Computed values

Ru3Ta3GeSi2 [P-62m] by PBEsol => lowest optical phonon at the zone centre (negative if imaginary) -31.59 cm⁻¹
HgB2C8N8 [P-3m1], at 1.5 GPa by r2SCAN+rVV10 => calculated band gap 4.93 eV
Pd3AgNb6 [Amm2] by r2SCAN => density of states within about 0.2 eV of the Fermi level 0.716 states/eV per atom, shear modulus (Hill average) 60.28 GPa, Young's modulus (Hill average) 162.6 GPa, Poisson's ratio (Hill average) 0.349, longitudinal speed of sound in a polycrystal 5.194 km/s, transverse speed of sound in a polycrystal 2.503 km/s
Y2Mo2O7 [Fd-3m], -1% biaxial strain in the (001) plane by PBEsol => density of states within about 0.4 eV of the Fermi level 0.312 states/eV per atom, spin polarisation near the Fermi level 77.70 %, largest spin moment on one atom 1.680 μB, energy relative to the unstrained cell 2.794 meV/atom, mean in-plane stress, positive in tension -3.446 GPa